Computed values

At the RPBE//rev-vdW-DF2 level, the conversion of surface-bound CH3OH to surface-bound CH2OH and one H adatom on Ru(0001) with acac preadsorbed at an areal density of 2.5 nm⁻² (1.59 nm² cell, acac: acetylacetonate) (remark: the barrier may be too high, as the path starts above the reactants' lowest state) shows a reverse activation energy relative to the separately adsorbed products of 0.78 eV and an apparent activation energy relative to the gas-phase reactant of 0.65 eV.